Calculated properties

With DFT-r2SCAN, we obtain for GeSnSTe in #160 (applied [11-20]–[0001] shear of +3.6%) a computed smallest direct gap of 0.449 eV.